DFT results

According to LAK on r²SCAN geometries, an In atom (bonded to 5 O; 3.86 Å from the defect) at an O vacancy (charge 0; the missing O was bonded to 1 In and 2 Ga; nearest metals Ga at 1.6 Å, Ga at 1.8 Å, In at 2.2 Å, Ga at 3.2 Å and Ga at 3.5 Å) in amorphous indium-gallium oxide (1:2 In:Ga) (remark: such values missed their lab check, which had only other elements; a learned potential made the glass) has a quadrupole coupling constant C_Q of ¹¹⁵In of -249 MHz. At the HSE06 on r²SCAN geometries level, an In atom (bonded to 5 O at 2.00 to 2.32 Å) in amorphous In-Ga-Zn-O (In:Ga:Zn = 2:1:1) (defect-free, melt-quenched sample 5) (remark: such values missed their lab check, which had only other elements; a learned potential made the glass) shows a quadrupole coupling constant C_Q of ¹¹⁵In of -299 MHz. According to LAK on r²SCAN geometries, an In atom (with a share of the trapped electrons; neighbours O at 2.18, 2.19, 2.21, 2.24 and 2.40 Å; nearest metal In at 2.81 Å; 5.38 Å from the defect) at interstitial H (charge -1; as a hydroxyl; nearest metals Zn at 2.2 Å, Zn at 2.3 Å, Ga at 2.4 Å, In at 2.7 Å and In at 3.0 Å) in amorphous InGaZnO4 (remark: such values missed their lab check, which had only other elements; a learned potential made the glass; it may ionize in a larger cell; metals trap two of the electrons, and in HSE06 such forms are almost never as stable as charge +1; includes a lasting rearrangement of the glass) has a quadrupole coupling constant C_Q of ¹¹⁵In of 222 MHz and an asymmetry parameter of the nuclear quadrupole interaction of 0.77. According to LAK on r²SCAN geometries, an In atom (bonded to 4 O and 1 H; to 5 O without the defect; 1.97 Å from the defect) at interstitial H (charge -1; as H on metal; nearest metals In at 1.8 Å, In at 2.0 Å, Ga at 2.4 Å, In at 2.9 Å and In at 3.5 Å) in amorphous indium-gallium oxide (3:1 In:Ga) (remark: such values missed their lab check, which had only other elements; a learned potential made the glass; usually not the lowest form at this charge; includes a lasting rearrangement of the glass) has a quadrupole coupling constant C_Q of ¹¹⁵In of 359 MHz. According to LAK on r²SCAN geometries, an In atom (bonded to 5 O; 3.28 Å from the defect) at interstitial H (charge -1; as H on metal; nearest metals In at 1.8 Å, Ga at 2.2 Å, Zn at 2.3 Å, In at 3.1 Å and In at 3.3 Å) in amorphous In-Ga-Zn-O (In:Ga:Zn = 3:1:2) (remark: such values missed their lab check, which had only other elements; a learned potential made the glass; usually not the lowest form at this charge; the sign means little, as η is near 1) has a quadrupole coupling constant C_Q of ¹¹⁵In of -160 MHz. According to r²SCAN, an In atom (bonded to 6 O; 2.59 Å from the defect) at interstitial H (charge -1; as a hydroxyl; nearest metals Zn at 2.4 Å, Ga at 2.5 Å, In at 2.6 Å, In at 2.7 Å and In at 2.8 Å) in amorphous In-Ga-Zn oxide (In:Ga:Zn = 5:1:3) (remark: such values missed their lab check, which had only other elements; a learned potential made the glass; metals trap two of the electrons, and in HSE06 such forms are almost never as stable as charge +1) has a quadrupole coupling constant C_Q of ¹¹⁵In of 186 MHz and an asymmetry parameter of the nuclear quadrupole interaction of 0.43. According to r²SCAN, an In atom (bonded to 4 O; 3.92 Å from the defect) at interstitial H (charge -1; as a hydroxyl; nearest metals Ga at 2.4 Å, In at 2.5 Å, Ga at 3.0 Å, In at 3.3 Å and Ga at 3.3 Å) in amorphous In-Ga-Zn-O (In:Ga:Zn = 1:2:1) (remark: such values missed their lab check, which had only other elements; a learned potential made the glass; metals trap two of the electrons, and in HSE06 such forms are almost never as stable as charge +1; includes a lasting rearrangement of the glass) has a quadrupole coupling constant C_Q of ¹¹⁵In of -256 MHz and an asymmetry parameter of the nuclear quadrupole interaction of 0.83. According to r²SCAN, an In atom (bonded to 6 O; 3.33 Å from the defect) at an O vacancy holding one H (charge +1; as H on metal; the missing O was bonded to 1 In and 2 Ga; nearest metals Ga at 1.8 Å, In at 2.3 Å, Ga at 2.7 Å, In at 3.6 Å and In at 3.6 Å) in amorphous In-Ga-Zn-O (In:Ga:Zn = 4:1:1) (remark: such values missed their lab check, which had only other elements; a learned potential made the glass; the sign means little, as η is near 1) has a quadrupole coupling constant C_Q of ¹¹⁵In of -123 MHz and an asymmetry parameter of the nuclear quadrupole interaction of 0.90. According to HSE06 on r²SCAN geometries, an In atom (bonded to 5 O and 1 H; to 6 O without the defect; 1.89 Å from the defect) at an O vacancy holding one H (charge -1; as H on metal; the missing O was bonded to 1 In, 1 Ga and 2 Zn; nearest metals Zn at 1.4 Å, Ga at 1.6 Å, Zn at 2.3 Å, In at 2.4 Å and Ga at 3.4 Å) in amorphous In-Ga-Zn-O (In:Ga:Zn = 1:3:2) (remark: such values missed their lab check, which had only other elements; a learned potential made the glass; it may ionize in a larger cell; metals trap two of the electrons, and in HSE06 such forms are almost never as stable as charge +1) has a quadrupole coupling constant C_Q of ¹¹⁵In of -165 MHz. At the r²SCAN level, an In atom (with a share of the trapped electrons; neighbours O at 2.13, 2.25, 2.28 and 2.32 Å; nearest metal Zn at 2.62 Å; 4.24 Å from the defect) at interstitial H (charge -1; as a hydroxyl; nearest metals Zn at 2.5 Å, Zn at 2.5 Å, Zn at 2.6 Å, Zn at 2.6 Å and In at 2.7 Å) in amorphous indium-zinc oxide (1:2 In:Zn) (remark: such values missed their lab check, which had only other elements; a learned potential made the glass; it may ionize in a larger cell; metals trap two of the electrons, and in HSE06 such forms are almost never as stable as charge +1) shows a quadrupole coupling constant C_Q of ¹¹⁵In of -352 MHz and an asymmetry parameter of the nuclear quadrupole interaction of 0.22. At the HSE06 on r²SCAN geometries level, an In atom (bonded to 5 O and 1 H; to 5 O without the defect; 2.00 Å from the defect) at interstitial H (charge -1; as H on metal; nearest metals In at 1.8 Å, In at 2.0 Å, In at 3.0 Å, Ga at 3.0 Å and Zn at 3.2 Å) in amorphous In-Ga-Zn oxide (In:Ga:Zn = 2:1:2) (remark: such values missed their lab check, which had only other elements; a learned potential made the glass; usually not the lowest form at this charge) shows a quadrupole coupling constant C_Q of ¹¹⁵In of -188 MHz. According to r²SCAN, an In atom (bonded to 6 O; 3.75 Å from the defect) at an O vacancy holding one H (charge -1; as H on metal; the missing O was bonded to 2 In and 2 Zn; nearest metals Zn at 2.0 Å, In at 2.3 Å, In at 2.4 Å, Ga at 2.5 Å and Zn at 2.6 Å) in amorphous In-Ga-Zn oxide (In:Ga:Zn = 3:1:1) (remark: such values missed their lab check, which had only other elements; a learned potential made the glass; it may ionize in a larger cell; metals trap two of the electrons, and in HSE06 such forms are almost never as stable as charge +1) has a quadrupole coupling constant C_Q of ¹¹⁵In of -190 MHz and an asymmetry parameter of the nuclear quadrupole interaction of 0.56. According to LAK on r²SCAN geometries, an In atom (bonded to 6 O at 2.10 to 2.35 Å) (the higher in coupling of 2 such) in amorphous In-Ga-Zn-O (In:Ga:Zn = 5:1:6) (defect-free, melt-quenched sample 2) (remark: such values missed their lab check, which had only other elements; a learned potential made the glass) has a quadrupole coupling constant C_Q of ¹¹⁵In of 259 MHz. According to r²SCAN, an In atom (bonded to 6 O; 2.61 Å from the defect) at interstitial H (charge +1; as a hydroxyl; nearest metals In at 2.4 Å, Zn at 2.5 Å, In at 2.6 Å, Zn at 2.9 Å and In at 3.2 Å) in amorphous In-Zn oxide (In:Zn = 5:1) (remark: such values missed their lab check, which had only other elements; a learned potential made the glass) has a quadrupole coupling constant C_Q of ¹¹⁵In of 115 MHz and an asymmetry parameter of the nuclear quadrupole interaction of 0.81. At the HSE06 on r²SCAN geometries level, an In atom (bonded to 6 O; 3.49 Å from the defect) at an O vacancy holding one H (charge -1; as H on metal; the missing O was bonded to 2 In and 1 Ga; nearest metals In at 1.9 Å, In at 2.1 Å, Ga at 2.9 Å, In at 3.1 Å and Ga at 3.2 Å) in amorphous In-Ga-Zn-O (In:Ga:Zn = 4:2:3) (remark: such values missed their lab check, which had only other elements; a learned potential made the glass; it may ionize in a larger cell; metals trap two of the electrons, and in HSE06 such forms are almost never as stable as charge +1; includes a lasting rearrangement of the glass) shows a quadrupole coupling constant C_Q of ¹¹⁵In of -124 MHz. According to LAK on r²SCAN geometries, an In atom (bonded to 6 O at 2.08 to 2.57 Å) in amorphous In2O3 (a-In2O3) (defect-free, melt-quenched sample 4) (remark: such values missed their lab check, which had only other elements; a learned potential made the glass) has a quadrupole coupling constant C_Q of ¹¹⁵In of -206 MHz.